First-principles data

DFT (r2SCAN) predicts that the (0001) surface of Hf5Mg3B8 (space group P-3m1) has a surface energy of 0.84 J/m².